According to r2SCAN, an In atom (bonded to 4 O and 1 H; to 5 O without the defect; 2.30 Å from the defect) at an O vacancy holding one H (charge +1; as H on metal; the missing O was bonded to 2 In and 2 Zn; nearest metals Zn at 1.8 Å, In at 2.1 Å, In at 2.3 Å, Zn at 2.5 Å and In at 3.1 Å) in amorphous multicomponent oxide with In, Ga and Zn cations in a mole ratio of 1:1:2 (remark: not checked against measurements; a learned potential made the glass; without the cell's charged background, about 0.2 eV higher per unit of positive charge; with the core hole its sign may differ) has an In 1s binding energy shift in the initial-state approximation, relative to the In mean in the pristine film of 0.98 eV and an initial-state ΔBE(In 1s) vs. the same atom without the defect of 0.50 eV.

According to PBEsol ΔSCF on r²SCAN geometries, substitutional osmium on the tin site (Os_Sn) in cassiterite (tin dioxide) (charge +2, atom: Sn with 6 O at 2.04 to 2.25 Å, 3.8 Å from the defect) (remark: such values missed their lab check, which had only other elements) has a Sn 3d binding energy shift with respect to the pristine bulk of 0.72 eV.

At the CCSD(T)//ωB97X-D3(BJ) level, the gas-phase dissociative ionization e⁻ + InH2(NEt2) → InH2 + NEt2⁺ (rearranged) + 2 e⁻ (remark: not checked against measurements) shows a reaction threshold energy from thermochemistry at 0 K of 7.91 eV.

According to CCSD(T)//ωB97X-D3(BJ), the gas-phase EI fragmentation pathway SiOCl(OH) + e⁻ → SiCl(OH) + O⁺ + 2e⁻ (remark: not checked against measurements) has a reaction threshold energy from thermochemistry at 0 K of 19.04 eV.

According to r²SCAN on HSE06 geometries, N on O's site next to N on O's site in beta-Ga2O3 [C2/m] (charge +1, spin 1/2, on the O site with 3 Ga at a mean 1.87 Å and the O site with 3 Ga at a mean 1.87 Å, about C2h symmetry, nucleus: N with 1 N at 1.37 Å and 3 Ga at 1.97 to 2.30 Å, part of the defect and with the most spin, mean of 2 alike) (remark: this charge is never the stable one; in a test radical the isotropic part was over 25% off the all-electron value) has a ¹⁴N isotropic hyperfine coupling constant of 26.2 MHz and a ¹⁴N anisotropic hyperfine constant b (A∥ = a + 2b) of 19.7 MHz.

At the r²SCAN+rVV10 level, a surface O atom (bonded to H and Si, and to Zr of the adsorbate; level with the adsorbate-free surface's top heavy atom) beside the adsorbed product of the step O-ZrCl3* + H2O → O-ZrCl2(OH)* + HCl (earlier: ZrCl4 binds at O-H and loses Cl as HCl) on α-cristobalite SiO2(101) with 4.9 Q³ silanols/nm² (surface coverage 0.61 nm⁻²) (remark: the product may have lower forms) shows an O–H bond length of 0.96 Å, an O–Si bond length of 1.65 Å and an interatomic distance of the O-Zr bond (substrate to adsorbate) of 2.47 Å.

According to harmonic transition-state theory on rev-vdW-DF2, the reaction Zn(C2H5)F* → Zn(C2H5)* + F* on W(110) (remark: this method missed its lab check on barriers; no saddle, as the path falls straight to the products) has a log10 kb (s⁻¹ per site, unit coverages) at 300 °C of 10.7 and a log₁₀ of the surface reaction probability per collision from the gas phase at 300 °C of 0.0.

At the HSE06 on r²SCAN geometries level, an O atom (neighbours Ga at 1.88 Å (which has 3 O), Ga at 1.90 Å (4 O), Ga at 1.98 Å (5 O), In at 2.63 Å (6 O); 3.23 Å from the defect) at an O vacancy (charge +1; the missing O was bonded to 1 Ga and 3 Zn; nearest metals Ga at 1.6 Å, Zn at 2.0 Å, Zn at 2.7 Å, Zn at 2.8 Å and Ga at 3.6 Å) in a-InGaZnO4 (remark: a learned potential made the glass; this form is never the stable one in HSE06) shows a Ns↑ − Ns↓ in the atom's PAW sphere of 0.003 electrons and a l = 1 projected spin population in the atom's PAW augmentation sphere of 0.057 electrons.

At the r²SCAN + T-matrix level, substitutional platinum (Pt_C) in cubic diamond (carbon) (charge state +1, 1 unpaired electron) (remark: not checked against measurements; leaves out scattering by the defect's spin or reorientation; rough, as its electronic state depends on the k-points; the force constants are rough) shows a frequency of resonant phonon scattering of 3.9 THz.

At the ωB97M-V//PBE0-D3(BJ) level, the gas-phase reaction PCl2(hmds) → PCl2 + hmds (hmds: bis(trimethylsilyl)amido) (remark: not checked against measurements) shows a bond dissociation enthalpy at 298 K of 363.7 kJ/mol, a reaction free energy at 298 K and 1 bar of 298 kJ/mol, a reaction free energy at 500 K and 1 bar of 253 kJ/mol and a reaction free energy at 700 K and 1 bar of 209 kJ/mol.

According to PBEsol, randomly placed interstitial C atoms in Ti [P63/mmc] (12.0 per 100 lattice sites) has a density of states at the Fermi level of 0.90 states/(eV atom).

At the rev-vdW-DF2 level, the band of the bend of SiH bonded to three Si (2 modes per cell) at the reacting site after the step PH3(g) → PH2* + H* (at the two atoms of one dimer (bare Si and bare Si)) on (2×1) reconstruction of clean Si(001) (A_cell = 2.4 nm²) (remark: the product may have lower forms) shows an ω_harm (intensity-weighted mean) of 595 cm-1.

At the transition-state theory on r²SCAN-D4//PBE0-D3(BJ) level, the gas-phase reaction SiMe3(NiPr2) → SiHMe3 + iPrN=CMe2 (remark: not checked against measurements) shows a log10(k∞/s⁻¹) at 200 °C of -21.0, a log10(k∞/s⁻¹) at 300 °C of -15.1 and a log10(k∞/s⁻¹) at 400 °C of -10.9.

According to optB88-vdW//rev-vdW-DF2, the dissociation of adsorbed SiClCH3 into adsorbed SiCH3 and Cl on Cu(111) (remark: not checked against measurements) has an energy of reaction with all species adsorbed separately of 0.02 eV.

According to PBEsol, monolayer WS2 with an adsorbed Ag_5 cluster (lowest-energy structure found, unreacted with the surface) (remark: the same calculation in r2SCAN+rVV10 missed its lab check; the flat form isn't level) has an energy per atom to break the cluster up completely into isolated adatoms on the surface of 1.04 eV, an adatom detachment energy (one atom, final state an isolated adatom) of 1.37 eV, an energy per atom above the bulk-metal reference of 1.37 eV, an Eb/n relative to isolated gas-phase atoms (positive = bound) of 1.72 eV and an energy cost of dividing into two surface-bound clusters with 3 and 2 atoms of 1.59 eV.

At the harmonic transition-state theory on rev-vdW-DF2 level, the surface reaction PF3_ads → PF2_ads + F_ads on single-crystal Ir(111) (remark: this method missed its lab check on barriers) shows a log10 kf(200 °C) in s⁻¹ of -1.4, a log10 kf(300 °C) in s⁻¹ of 1.0, a log10 kf(400 °C) in s⁻¹ of 2.8, a log10 kb (s⁻¹ per site, unit coverages) at 300 °C of 5.9 and a log₁₀ of the surface reaction probability per collision from the gas phase at 300 °C of -0.1.

According to ωB97M-V//ωB97X-D3(BJ), the gas-phase ion-pair formation e⁻ + YCl3(OMe2) → YCl2(OMe2)⁺ + Cl⁻ + e⁻ (remark: not checked against measurements) has a reaction threshold energy from thermochemistry at 0 K of 7.47 eV.

At the ωB97M(2)//PBE0-D3(BJ) level, the gas-phase reaction Sn(iPr)(NMe2)3 → SnH(NMe2)3 + propene (remark: not checked against measurements) shows a reaction enthalpy at 298 K of 104.2 kJ/mol.

At the r²SCAN + Landauer transport level, the hcp Ru(0001) / Si-terminated fluorite CoSi2(111) junction (listed bottom to top, common cell with 13:7 surface unit cells, peak strain 1%, successive crystals' close-packed directions rotated 5°) (remark: this method missed its lab check on sharp joins of pure metals; an idealized interface) shows a specific resistance (resistance × area) of 1.64 fΩ m², a mean reflection coefficient for electrons arriving from the bottom Ru layer of 76.5 %, an average reflection probability of electrons arriving from the overlying CoSi2 of 52.4 % and a Landauer G/A of 0.3926 ×10¹⁵ S/m².

At the ωB97M-V//ωB97X-D3(BJ) level, the gas-phase ligand-exchange reaction MoOCl4 + Al(CH3)3 → MoO(CH3)Cl3 + Al(CH3)2Cl shows an Eckart tunnelling factor κ at 100 °C for the highest TS of 1, an Eckart tunnelling factor κ at 200 °C for the highest TS of 1, an Eckart tunnelling factor κ at 300 °C for the highest TS of 1 and an Eckart tunnelling factor κ at 400 °C for the highest TS of 1.

According to r2SCAN, a Zn atom (bonded to 4 O at 1.88 to 2.00 Å) in amorphous multicomponent oxide with In, Ga and Zn cations in a mole ratio of 2:1:1 (defect-free quenched configuration #4) (remark: such values missed their lab check; a learned potential made the glass) has a C_Q (e²qQ/h) of ⁶⁷Zn of 16.1 MHz and an EFG tensor asymmetry of 0.76.

According to r2SCAN, a Zn atom (bonded to 4 O; 2.47 Å from the defect) at interstitial H (charge +1; as a hydroxyl; nearest metals Zn at 2.5 Å, Zn at 2.5 Å, Zn at 2.6 Å, Zn at 2.6 Å and Zn at 2.6 Å) in amorphous indium zinc oxide with an atomic In:Zn ratio of 1:3 (remark: not checked against measurements; a learned potential made the glass; includes a lasting rearrangement of the glass; without the cell's charged background, about 0.2 eV higher per unit of positive charge; with the core hole its sign may differ) has a Zn 1s binding energy shift in the initial-state approximation, relative to the Zn mean in the pristine film of -0.15 eV and an initial-state ΔBE(Zn 1s) vs. the same atom without the defect of 0.12 eV.

At the r²SCAN+rVV10 level, 1L-SnSe2 on polar 1L-CuInP2Se6 (√3×√3 on 1×1 cells, rotated by 30°, the polar layer strained to fit, as the polar layer's dipole switches from away from SnSe2 to toward it) (remark: not checked against measurements) shows a change in total energy per unit area of -1.20 meV Å⁻², an ESP step change (top-side vacuum minus bottom-side vacuum) of 0.679 V, a change in conduction band offset (SnSe2 CBM minus polar-layer CBM) of -0.264 eV and a change in the atom-averaged electrostatic potential difference V(SnSe2) − V(polar layer) of 0.318 V.

At the RPBE//r²SCAN+rVV10 level, a structurally rearranged OH-functionalized amorphous Al2O3 surface following OH-to-F ligand exchange at 3.6 nm⁻² (A = 1.11 nm² per surface cell) (remark: a rebuilt layer, which a real surface needn't reach; one patch of a glass that a learned potential made) shows a change in the vacuum level from the unmodified surface, with potentials aligned deep in the slab of 1.19 eV.